Q: What does PBE give for a neutral Cu vacancy (next to 8 Al and 2 Cu) in RhCu3Al8 [C2] (36-atom cell, from the pure elements)?
A: The formation enthalpy is 1.00 eV.

Task: estimate the r²SCAN result for W2Te3S [Cm] (remark: doubtful: it includes the strain energy of another functional's geometry).
Answer: ΔEf -0.26 eV per atom

Task: estimate the PBE+D3(BJ) result for a sheet of Bi2S3.
Answer: CBM depth below vacuum 4.48 eV

Task: estimate the PBEsol result for ordered Ge₀.₅Si₀.₅O₂ [C222₁].
Answer: average ε∞ 2.605 and n_avg (long-wavelength limit, mean over directions) 1.614

Q: What does SevenNet-0 (machine-learned potential) give for a neutral vacant sulfur site (site 2 of 4) in Mg₅ZnS₆ [Cmmm] (24-atom cell, from the pure elements)?
A: The formation enthalpy is 2.78 eV.

Q: What does PBEsol give for a (0 0 1) slab of fcc In (7.0 Å film)?
A: The surface energy per unit area is 0.45 J/m^2.
Experimentally, In (I4/mmm) has a mean surface energy of 0.63 J/m² (generally measured just below the melting point).

Task: estimate the MACE-MPA-0 (machine-learned potential) result for HfZrCSi [Pmc2₁] (remark: doubtful: the cell and its end members may not have kept one structure).
Answer: Zr₂CSi–Hf₂CSi mixing energy (Pmc21 endmembers as reference) -3.658 meV atom⁻¹

Task: estimate the PBE result for a (0 1 0) slab of CoPt₂Al₂ [Imm2] (3.7 Å film).
Answer: average nearest-neighbour interatomic distance 2.417 Å, slab thickness between the outermost nuclei 2.989 Å and smallest interatomic separation 2.354 Å

Q: What does r²SCAN give for the (110) surface of zinc-blende InP [F-43m] (10.4 Å film)?
A: The CBM depth below vacuum is 4.01 eV.
Measurements on it find an electron affinity of 4.38 eV (single crystal, (110) face, photoelectric threshold minus gap).

Task: estimate the PBEsol+D3(BJ) result for a (1 0 0) slab of Si₅C [I-4m2] (3.6 Å film, hydrogen-capped) (remark: doubtful: it includes the strain energy of another functional's geometry).
Answer: surface formation energy with respect to the bulk and H₂ molecules 0.078 J/m^2

Task: estimate the PBE result for a (1 1 0) slab of Rh (6.7 Å film) (remark: doubtful: it includes the strain energy of another functional's geometry).
Answer: surface energy per unit area 2.40 J/m^2

Q: What does MACE-MPA-0 (machine-learned potential) give for TaSiC₂ [P6₃mc]?
A: The lowest zone-center optical phonon frequency (negative if imaginary) is 52.47 cm⁻¹.

Task: estimate the LDA result for a neutral vacant arsenic site in ordered AlP₀.₆As₀.₄ [I-4m2] (50-atom cell, from the pure elements) (remark: doubtful: it includes the strain energy of another functional's geometry).
Answer: formation enthalpy 3.95 eV

Q: What does r2SCAN+rVV10 give for a (010) film of BaSnS2 (about 12 Å thick)?
A: The ionization potential (IP) is 3.89 eV.

Task: estimate the PBEsol result for zinc on the cadmium site (next to 1 S and 3 Se) in ordered CdS₀.₅Se₀.₅ [P3m1] (1 in 16).
Answer: theoretical largest Eg near the Fermi energy 0.674 eV and theoretical E_LUMO − E_HOMO 0.674 eV

Q: What does PBE+D3 give for a neutral vacant bromine site in ordered LiBr₀.₅I₀.₅ [P3m1] (36-atom cell, from the pure elements) (remark: doubtful: it includes the strain energy of another functional's geometry)?
A: The formation enthalpy is 4.60 eV.

Task: estimate the PBEsol+D3 result for a (11-20) slab of InN (9.0 Å film).
Answer: CBM depth below vacuum 4.89 eV
As measured, InN (P63mc) has an electron affinity of 5.8 eV (approximate value).

Q: What does PBEsol give for aluminum on the germanium site (site 2 of 2) in a sheet of GeAsSe (1 in 8)?
A: The lattice parameter a is 5.051 Å, the lattice constant b is 10.11 Å, the thickness d from the bottommost to the topmost atom is 3.582 Å, the average of the 4 shortest interatomic distances from the doping site is 2.447 Å and the per-atom area change ΔA/A0 is -0.352 %.

Q: What does HSE06@PBE give for a (1 1 0) slab of AlSb (11.0 Å film)?
A: The CBM depth below vacuum is 4.01 eV.
Experiment gives it an electron affinity of 3.65 eV (single crystal, (110) face, photoelectric threshold minus gap).

Q: What does PBEsol give for LiAlO2 [P41212]?
A: The lattice parameter a is 5.175 Å and the c-axis lattice parameter is 6.263 Å.
As measured, it has a = 5.181, c = 6.309 Å (γ-NaAlO2 type).

Q: What does LDA give for indium on the molybdenum site (site 1 of 2) in delta3-MoN (1 in 16)?
A: The substitutional energy is 4.06 eV.

Task: estimate the PET-OMat-S (machine-learned potential) result for a (10-10) slab of Mg₂PtSi [P6₃/mmc] (11.0 Å film).
Answer: surface energy per unit area 1.35 J/m^2

Task: estimate the PBE result for TiWCN [P3m1].
Answer: DOS within ~0.4 eV of EF 0.312 states/eV per atom, near-EF spin polarization -6.22 % and maximum spin magnetic moment on a single atom 0.579 μB

Q: What does PBE give for a (0 1 0) slab of Pb₆SSe₂Te₃ [C2/m] (19.9 Å film) (remark: doubtful: it includes the strain energy of another functional's geometry)?
A: The surface energy per unit area is 0.30 J/m^2.

Q: What does PBE give for sulfur on the nitrogen site in w-BN [P6₃mc] (1 in 36)?
A: The lattice parameter a is 2.572 Å, the c-axis lattice parameter is 4.258 Å, the average of the 4 shortest interatomic distances from the doping site is 1.796 Å and the relative change in volume per atom is 2.150 %.

Task: estimate the AM05 result for Si4CGe3 [R3m].
Answer: DOS within ~0.4 eV of EF 0.075 states/eV per atom

Q: What does PBEsol give for a (0 0 1) slab of rock-salt AgCl [Fm-3m] (8.4 Å film)?
A: The ionization potential (IP) is 5.64 eV.
In experiments on AgCl (Fm-3m), the ionisation energy is 7.55 eV (UPS).

Task: estimate the r2SCAN+D3(BJ) result for arsenic on the selenium site (next to 3 W) in ordered W₀.₅Mo₀.₅Se₂ [P-6m2] (1 in 16).
Answer: lattice parameter a 3.312 Å, c-axis lattice parameter 12.85 Å, average of the 3 shortest interatomic distances from the doping site 2.518 Å and relative change in volume per atom -0.795 %

Q: What does PET-OMAD-S (machine-learned potential) give for a (11-20) slab of GeSi₅ [P3m1] (5.9 Å film, hydrogen-capped)?
A: The surface formation energy with respect to the bulk and H₂ molecules is 0.162 J/m^2.

Q: What does BKS (force field) give for a (1 0 0) slab of stishovite (SiO₂) (12.6 Å film)?
A: The surface energy per unit area is 3.05 J/m^2.
As measured, SiO2 (amorphous) has a mean surface energy of 0.26 J/m² (siloxane (Si-O-Si) surface).

Q: What does SevenNet-l3i5 (machine-learned potential) give for Cd substituting for In in InGa3S4 [P3m1] (1 in 4) (remark: doubtful: it includes the strain energy of another functional's geometry)?
A: The substitutional energy is 1.01 eV.

Q: What does PET-MAD-S 1.6 (machine-learned potential) give for Bi₂Sb₂STe₅ [Cm]?
A: The ΔEf is -0.21 eV per atom.